Simulation summary

1. MoTi<sub>4</sub> (C2/m): EAM (force field) min. optical phonon freq. at Γ (imag. as negative) 98.10 cm⁻¹
2. rutile SnO2 (P42/mnm): DFT-r2SCAN min. optical phonon freq. at Γ (imag. as negative) 119.1 cm⁻¹, average lattice thermal conductivity at 300 K 44.68 W m⁻¹ K⁻¹, phonon thermal conductivity κ<sub>ph</sub> in the plane normal to c at 300 K 37.71 W m⁻¹ K⁻¹, κ<sub>L</sub> along the c axis at 300 K 58.61 W m⁻¹ K⁻¹, orientation-averaged phonon thermal conductivity at 300 K for isotopically pure material 47.26 W m⁻¹ K⁻¹; vs measured: thermal conductivity = 0.311 W/(cm K), or 31.1 W/(m K) (ceramic, 315 K, 98 wt% SnO2, bulk density 6.5 g/cm3), thermal conductivity = 55 W/(m K) (rutile, in the basal plane), thermal conductivity = 51.4 W/(m K) (tetragonal, single crystal, along c, 298 K, laser flash)